When SiH2I adsorbed on the Si-terminated (110) face of Mo3Si after preadsorption of 3.7 N(CH3)2 species per nm² (slab area 1.35 × 10⁻¹⁴ cm² per cell) is calculated with rev-vdW-DF2 (remark: the search may have missed a lower arrangement of the layer), the net Bader charge of the adsorbate is -0.42 e, the adsorption-induced work function shift Δφ is 0.58 eV and the upper end of the adsorbate's harmonic vibrational spectrum is 2026 1/cm.
When atomic H adsorbed on Si-terminated NiSi2(111) precovered with 2.6 Si per nm² (1.15 nm² cell) is calculated with rev-vdW-DF2, the net Bader charge of the adsorbate is -0.60 e, the adsorption-induced work function shift Δφ is -0.01 eV and the upper end of the adsorbate's harmonic vibrational spectrum is 2050 1/cm.